| Compound | Symmetry | Method | Result |
|---|---|---|---|
| MoC₂ | P6₂22 | GGA-PBE | theoretical density 7.559 g/cm³; mean distance to the closest neighbouring atom 2.144 Å; lattice parameter a 4.090 Å; unit cell dimension c 5.458 Å; mean C-site bond distance (CN = 10) 2.281 Å |
| VGeAl | Fdd2 | GGA-PBEsol | theoretical density 5.858 g/cm³; mean distance to the closest neighbouring atom 2.553 Å; lattice parameter a 4.832 Å; unit-cell edge length b 8.619 Å; unit cell dimension c 8.198 Å; mean Al-site bond distance (CN = 10) 2.685 Å |